DFT results

formula; functional; remark; result
a single Ge adatom on monolayer 1T-PtSe2; DFT-PBEsol; the same calculation in r2SCAN+rVV10 missed its lab check on barriers; Ea for hopping along the fast-diffusion direction 0.745 eV
Au/GaAs(110) (single adatom, bare surface); DFT-PBEsol; the same calculation in r2SCAN+rVV10 missed its lab check on barriers; "Ea for hopping along the fast-diffusion direction 0.041 eV; hopping diffusion barrier along the second easiest direction 0.874 eV"
single Ta adatom on 1.5% biaxially tensile-strained Rh(111); DFT-PBEsol; not checked against measurements; Ea for hopping along the fast-diffusion direction 0.417 eV
O/1T-PtS₂ monolayer (single adatom); rev-vdW-DF2; the same calculation in r2SCAN+rVV10 missed its lab check on barriers; Ea for hopping along the fast-diffusion direction 2.270 eV